Simulation summary

We ran HSE06//r²SCAN+rVV10 on the removal of one surface atom as CBr4(g) on Br-for-H exchanged 4H-SiC(000-1) (9.2 per nm²) starting from one H on every top C (0.98 nm² cell) (remark: not checked against measurements; a rebuilt layer, which a real surface needn't reach; an upper bound; on the hexagonally stacked one of this polytype's two terraces) and found that its ΔE_removal at the most favorable site found, with any ligands drawn from the surface is 7.89 eV.

When W migration by the vacancy mechanism in ScAl (space group Pm-3m) (starting from W on Sc's site and a vacancy of Sc, whose lowest pair has W moved to Al's site) is calculated with r2SCAN (remark: not checked against measurements; activation energies built on it missed their lab check), the 3D migration barrier is 2.12 eV and the highest saddle-point energy for solute jumps, relative to the most stable solute–vacancy pair is 2.12 eV.

When Al(CH3)3 adsorbed on Al-terminated RuAl(100) precovered with 3.1 (Cp) per nm² (1.61 nm² cell) is calculated with RPBE//rev-vdW-DF2 (remark: the same calculation in rev-vdW-DF2 missed its lab check on clean surfaces; the clean surface's cell may differ in width; it binds differently on the clean surface), the change in adsorption energy relative to the clean surface (positive = weaker binding) is 0.67 eV.

When the transformation of HF plus AlCl2(PH2)(H2O) into PH3 plus AlFCl2(H2O) under aqueous conditions (undissociated molecules at 1 mol/L in pure water, no explicit solvent) is calculated with LC-ωPBE-D3(BJ)/SMD//B3LYP-D4 (remark: checked against only a few measurements; the continuum hydrates HF too weakly), the ΔrG(25 °C) is -132.8 kJ mol⁻¹.

We ran HSE06 on r²SCAN geometries on an O atom (bonded to 1 In and 2 Ga; 3.44 Å from the defect) at interstitial H (charge -1; as a hydroxyl; nearest metals Ga at 2.5 Å, Ga at 2.5 Å, Ga at 2.5 Å, Ga at 2.6 Å and In at 2.8 Å) in amorphous indium gallium oxide with an atomic In:Ga ratio of 1:2 (remark: such values missed their lab check; a learned potential made the glass; metals trap two of the electrons, and in HSE06 such forms are almost never as stable as charge +1; includes a lasting rearrangement of the glass) and found that its electric quadrupole coupling constant C_Q of the O-17 nucleus is 5.18 MHz.

We ran r2SCAN on an O atom (bonded to 3 Ga; 3.14 Å from the defect) at an O vacancy holding one H (charge -1; as H on metal; the missing O was bonded to 2 Ga and 1 Zn; nearest metals Zn at 1.8 Å, Ga at 1.9 Å, Ga at 2.1 Å, Zn at 2.7 Å and Ga at 3.4 Å) in amorphous gallium zinc oxide with an atomic Ga:Zn ratio of 1:2 (remark: such values missed their lab check; a learned potential made the glass; metals trap two of the electrons, and in HSE06 such forms are almost never as stable as charge +1) and found that its electric quadrupole coupling constant C_Q of the O-17 nucleus is 5.37 MHz and its quadrupolar asymmetry parameter ηQ is 0.13.

When an O atom (bonded to 4 In; 2.87 Å from the defect) at an O vacancy with one H 3.4 Å away (charge -1; as H on metal; the missing O was bonded to 3 In and 1 Zn; the metals nearest to the vacant site are In at 1.7 Å, In at 2.0 Å, In at 2.4 Å, In at 2.5 Å and Zn at 3.7 Å) in amorphous In-Zn oxide (In:Zn = 5:1) is calculated with HSE06 on r²SCAN geometries (remark: such values missed their lab check; a learned potential made the glass; the structure isn't a minimum in HSE06; it may ionize in a larger cell; metals trap two of the electrons, and in HSE06 such forms are almost never as stable as charge +1), the electric quadrupole coupling constant C_Q of the O-17 nucleus is -3.54 MHz.

When Ge on C's site next to Mg on C's site in C (space group Fd-3m) (charge -1, spin 1/2, about Cs symmetry, nucleus: C with 4 C at 1.51 to 1.55 Å, 4.37 Å from the atom with the most spin, mean of 2 alike) is calculated with PBEsol on HSE06 geometries, the ¹³C isotropic hyperfine parameter a_iso is 15.4 MHz, the b(¹³C) (where A∥ = a + 2b) is 1.07 MHz and the net spin within the atom's Voronoi cell is 0.014 electrons.